DFT results

[PBEsol] silver metaborate (AgBO2) (space group C2/c): formation energy from the elements = -1.54 eV per atom
[HSE06] MgPt2Al (space group I4/mmm), neutral Al vacancy (V_Al), 32-atom supercell, referenced to the pure elements (remark: doubtful: it includes the strain energy of another functional's geometry): defect formation enthalpy ΔH_f = 2.00 eV
[HSE06] TiCoPtGa (space group I-4m2): electronic DOS in a window of about ±0.2 eV centered on the Fermi energy = 0.094 states/eV per atom
[PBEsol+DMFT] MoGeO4 (space group I4_1md): maximum PM-phase persistent d-shell moment = 1.701 μB, maximum instantaneous local moment of a d shell = 2.149 μB